[r2SCAN+rVV10] β-boron trioxide: ρ = 3.13 g cm⁻³, E_compound − E_competing phases = -1864 meV per atom, energy of cohesion = 6.81 eV atom⁻¹ [measured: density 3.11 g/cm³ (B2O3-II); B2O3 (phase not stated): cohesive energy 3145.7 kJ/mol (298.15 K, enthalpy of atomisation at 298 K)]